Simulation summary

When a (0 0 1)-oriented Mg4VO5 surface (space group No. 87) (on: cation) is calculated with r2SCAN+U, the adsorption energy of atomic oxygen on a metal or metalloid cation is -0.92 eV.
When the (010) surface of VO (space group Pmmn) (on: cation) is calculated with r2SCAN+U, the adsorption energy of atomic oxygen on a metal or metalloid cation is -0.76 eV.
We ran r2SCAN+U on the (011) surface of Li2Fe(SO4)2 (space group P21/c) (on: cation) and found that its adsorption energy of atomic oxygen on a metal or metalloid cation is 2.86 eV.